First-principles data

Calculations on PtPdSi [F-43m] (+1.5% uniaxial strain along [001]) with rev-vdW-DF2 yield a lowest optical phonon at the zone centre (negative if imaginary) of 165.5 cm⁻¹.
Calculations on BaSi₂ [#191] (at 1.5 GPa) with DFT-PBEsol yield a lowest optical phonon at the zone centre (negative if imaginary) of -81.06 cm⁻¹.
Calculations on 4H-Ge [#194] (+2.4% biaxial strain in the (0001) plane, other dimensions held) with Tersoff (force field) yield a lowest optical phonon at the zone centre (negative if imaginary) of 72.45 cm⁻¹.
With MACE-MPA-0 (machine-learned potential), we obtain for a sheet of HfS2 a lowest optical phonon at the zone centre (negative if imaginary) of 161.1 cm⁻¹.
Calculations on orthorhombic SiSe₂ [#72] (+1.5% biaxial strain in the (001) plane) with DFT (LDA) (remark: doubtful: it relaxed to a cell whose proportions differ from the given one's by over 8%) yield a lowest optical phonon at the zone centre (negative if imaginary) of 43.97 cm⁻¹.
With MEAM (force field), we obtain for rock-salt TiN [Fm-3m] (-1.2% uniaxial strain along [111]) a lowest optical phonon at the zone centre (negative if imaginary) of 473.1 cm⁻¹.
Calculations on WSeTe [#186] with r²SCAN+D3(BJ)-ATM yield a lowest optical phonon at the zone centre (negative if imaginary) of 20.81 cm⁻¹ and a mean electronic relative permittivity of 13.15.
With SevenNet-0+D3(BJ) (machine-learned potential), we obtain for a sheet of CdCl2 (+3% uniaxial strain in its plane, at right angles to a shortest lattice vector) a lowest optical phonon at the zone centre (negative if imaginary) of 108.6 cm⁻¹.
Calculations on W₄TaC₅ [#187] with MACE-MPA-0 (machine-learned potential) yield a lowest optical phonon at the zone centre (negative if imaginary) of 75.27 cm⁻¹.
Calculations on AlNbO4 [Cmmm] (+2.4% biaxial strain in the (010) plane) with DFT-PBE yield a lowest optical phonon at the zone centre (negative if imaginary) of -98.03 cm⁻¹, a mean electronic relative permittivity of 5.248 and a long-wavelength refractive index (mean over directions) of 2.291.
Calculations on InLiTe₂ [#156] (+2.25% biaxial strain in the (0001) plane) with PW91 yield a lowest optical phonon at the zone centre (negative if imaginary) of 30.31 cm⁻¹.
Calculations on NaBrF [#139] with DFT (LDA) (remark: doubtful) yield a lowest optical phonon at the zone centre (negative if imaginary) of 56.17 cm⁻¹.